Calculated properties

Task: estimate the HSE06 result for S on As's site in Al4Sb3As [P-43m] (an ordered alloy, with the pure elements as reservoirs) (remark: not checked against measurements).
Answer: formation energy with the Fermi level at midgap -0.05 eV, most stable charge state with the Fermi level at midgap 1 e and formation energy at the VBM for charge state +1 -0.76 eV

Q: What does HSE06 give for an Au-for-Hf substitution in ordered Hf₀.₅Zr₀.₅O₂ [P2₁, no. 4] (ordered alloy, chemical potentials referenced to the elemental phases) (remark: a hybrid suits this metal reservoir poorly; not checked against measurements)?
A: The formation energy with the Fermi level at midgap is 11.71 eV, the most stable charge state with the Fermi level at midgap is -1 e, the formation energy at the VBM for charge state +1 is 11.74 eV, the formation energy at the VBM for charge state 0 is 13.09 eV, the formation energy at the VBM for charge state -1 is 14.58 eV and the formation energy at the VBM for charge state -2 is 17.56 eV.

Task: estimate the r2SCAN with HSE06 band edges result for Ge on P's site in InAl3P4 [P-43m] (an ordered alloy, with the pure elements as reservoirs) (remark: not checked against measurements).
Answer: formation energy with the Fermi level at midgap 2.10 eV and most stable charge state with the Fermi level at midgap -1 e

Q: What does r2SCAN with HSE06 band edges give for a K-for-Ga substitution in luzonite-type Ga₀.₇₅Al₀.₂₅As (ordered alloy, chemical potentials referenced to the elemental phases) (remark: not converged with the cell's size; not checked against measurements)?
A: The formation energy with the Fermi level at midgap is 3.13 eV and the most stable charge state with the Fermi level at midgap is -1 e.

Task: estimate the r2SCAN with HSE06 band edges result for an O interstitial defect in ordered Ga₀.₇₅Al₀.₂₅P [P4̄3m, no. 215] (ordered alloy, chemical potentials referenced to the elemental phases) (remark: a lower state may be missing; not checked against measurements).
Answer: formation energy with the Fermi level at midgap -1.81 eV and most stable charge state with the Fermi level at midgap 0.00 e

Q: What does r2SCAN+rVV10 with HSE06 band edges give for a Ge-for-Bi substitution in rhombohedral bismuth telluride (using elemental reference phases for the atomic chemical potentials) (remark: not checked against measurements)?
A: The formation energy with the Fermi level at midgap is 0.67 eV and the most stable charge state with the Fermi level at midgap is -1 e.

Task: estimate the HSE06 result for a Gd-for-Sr substitution in orthorhombic strontium bismuth tantalate [Cmc2₁, no. 36] (using elemental reference phases for the atomic chemical potentials) (remark: the guest's 4f shell is frozen; not checked against measurements).
Answer: formation energy with the Fermi level at midgap -2.21 eV, most stable charge state with the Fermi level at midgap 1 e and formation energy at the VBM for charge state +1 -4.09 eV

Task: estimate the r2SCAN with HSE06 band edges result for a vanadium-for-Mg substitution in rutile magnesium fluoride (using elemental reference phases for the atomic chemical potentials) (remark: not checked against measurements).
Answer: formation energy with the Fermi level at midgap 2.06 eV and most stable charge state with the Fermi level at midgap 1 e

Task: estimate the rev-vdW-DF2 with HSE06 band edges result for a Cu-for-Pb substitution in galena (lead sulfide) [Fm3̄m, no. 225] (using elemental reference phases for the atomic chemical potentials) (remark: not checked against measurements).
Answer: formation energy with the Fermi level at midgap 1.14 eV and most stable charge state with the Fermi level at midgap -1 e

Task: estimate the HSE06 result for an As interstitial defect in zinc-blende ZnS (using elemental reference phases for the atomic chemical potentials) (remark: a lower state may be missing; not checked against measurements).
Answer: formation energy with the Fermi level at midgap 4.37 eV, most stable charge state with the Fermi level at midgap 1 e, formation energy at the VBM for charge state +1 2.68 eV, formation energy at the VBM for charge state 0 4.51 eV and formation energy at the VBM for charge state -1 6.64 eV

Q: What does r2SCAN+rVV10 with HSE06 band edges give for interstitial P in rhombohedral Bi2Se3 [R-3m] (with the pure elements as reservoirs) (remark: a lower state may be missing; not checked against measurements)?
A: The formation energy with the Fermi level at midgap is 1.51 eV and the most stable charge state with the Fermi level at midgap is 3 e.

Q: What does rev-vdW-DF2 with HSE06 band edges give for a Be-for-C substitution in silicon carbodiimide nitride (Si₂CN₄) [Aea2, no. 41] (using elemental reference phases for the atomic chemical potentials) (remark: not converged with the cell's size; not checked against measurements)?
A: The formation energy with the Fermi level at midgap is 1.94 eV and the most stable charge state with the Fermi level at midgap is -2 e.

Q: What does rev-vdW-DF2 with HSE06 band edges give for a Zr-for-Zn substitution in ordered Mg₀.₂₅Zn₀.₇₅Se [P4̄3m, no. 215] (ordered alloy, chemical potentials referenced to the elemental phases) (remark: not checked against measurements)?
A: The formation energy with the Fermi level at midgap is -0.02 eV and the most stable charge state with the Fermi level at midgap is 2 e.

Task: estimate the r2SCAN+rVV10 with HSE06 band edges result for a N interstitial defect in ordered Mg₀.₇₅Cd₀.₂₅Te [P4̄3m, no. 215] (atomically ordered alloy, growth limit most favourable to defect formation, nitrogen chemical potential of -1.03 eV measured from the element) (remark: a lower state may be missing; not checked against measurements).
Answer: formation energy with the Fermi level at midgap 3.75 eV

Q: What does r2SCAN+rVV10 with HSE06 band edges give for interstitial Mn in BiSbTe3 [P2/m] (an ordered alloy, with the pure elements as reservoirs) (remark: an unsure finite-size correction; a lower state may be missing; not checked against measurements)?
A: The formation energy with the Fermi level at midgap is -0.22 eV and the most stable charge state with the Fermi level at midgap is 2 e.

Task: estimate the HSE06 result for a Ni-for-Al substitution in ordered Ga₀.₅Al₀.₅Sb [P4̄m2, no. 115] (ordered alloy, chemical potentials referenced to the elemental phases) (remark: a hybrid suits this metal reservoir poorly; not checked against measurements).
Answer: formation energy with the Fermi level at midgap 1.12 eV, most stable charge state with the Fermi level at midgap -1 e, formation energy at the VBM for charge state 0 1.48 eV, formation energy at the VBM for charge state -1 1.67 eV and formation energy at the VBM for charge state -2 2.52 eV

Q: What does rev-vdW-DF2 with HSE06 band edges give for a Be-for-Ti substitution in cubic strontium titanate (using elemental reference phases for the atomic chemical potentials) (remark: not checked against measurements)?
A: The formation energy with the Fermi level at midgap is 5.17 eV and the most stable charge state with the Fermi level at midgap is -2 e.

Task: estimate the rev-vdW-DF2 with HSE06 band edges result for a Rh-for-In substitution in ordered In₀.₂₅Al₀.₇₅As [P4̄3m, no. 215] (ordered alloy, chemical potentials referenced to the elemental phases) (remark: not checked against measurements).
Answer: formation energy with the Fermi level at midgap 1.86 eV and most stable charge state with the Fermi level at midgap 0.00 e

Task: estimate the rev-vdW-DF2 with HSE06 band edges result for an O interstitial defect in cadmium telluride (CdTe) (using elemental reference phases for the atomic chemical potentials) (remark: a lower state may be missing; not checked against measurements).
Answer: formation energy with the Fermi level at midgap -0.18 eV and most stable charge state with the Fermi level at midgap 0.00 e

Q: What does rev-vdW-DF2 with HSE06 band edges give for an As-for-Zn substitution in ordered Mg₀.₅Zn₀.₅Se [P4̄m2, no. 115] (ordered alloy, chemical potentials referenced to the elemental phases) (remark: not checked against measurements)?
A: The formation energy with the Fermi level at midgap is 2.35 eV and the most stable charge state with the Fermi level at midgap is 1 e.

Q: What does HSE06 give for a Pt-for-Zn substitution in ordered Mg₀.₁₂₅Zn₀.₈₇₅Se [F4̄3m, no. 216] (ordered alloy, 4b site with 4 Se nearest neighbors at an average distance of 2.47 Å, chemical potentials set to those of the pure elements) (remark: a hybrid suits this metal reservoir poorly; not checked against measurements)?
A: The formation energy with the Fermi level at midgap is 2.83 eV, the most stable charge state with the Fermi level at midgap is 0.00 e, the formation energy at the VBM for charge state +1 is 2.17 eV, the formation energy at the VBM for charge state 0 is 2.83 eV, the formation energy at the VBM for charge state -1 is 4.47 eV and the formation energy at the VBM for charge state -2 is 6.93 eV.

Q: What does r2SCAN with HSE06 band edges give for a W-for-Mg substitution in ordered Mg₀.₅Zn₀.₅O [Pmc2₁, no. 26] (ordered alloy, chemical potentials referenced to the elemental phases) (remark: not checked against measurements)?
A: The formation energy with the Fermi level at midgap is 3.31 eV and the most stable charge state with the Fermi level at midgap is 2 e.

Task: estimate the HSE06 result for a Si-for-Ti substitution in rhombohedral barium titanate [R3m, no. 160] (using elemental reference phases for the atomic chemical potentials) (remark: a hybrid suits this metal reservoir poorly; not checked against measurements).
Answer: formation energy with the Fermi level at midgap 2.61 eV, most stable charge state with the Fermi level at midgap 0.00 e and formation energy at the VBM for charge state 0 2.61 eV

Task: estimate the r2SCAN+rVV10 with HSE06 band edges result for an As-for-Pb substitution in rock-salt lead selenide (using elemental reference phases for the atomic chemical potentials) (remark: not checked against measurements).
Answer: formation energy with the Fermi level at midgap 1.81 eV and most stable charge state with the Fermi level at midgap 1 e